Calculated properties

Task: estimate the r²SCAN+rVV10 result for K2LiInBr6 (space group P21/c).
Answer: Br 4p-band center vs. VBM (occupied states) -1.03 eV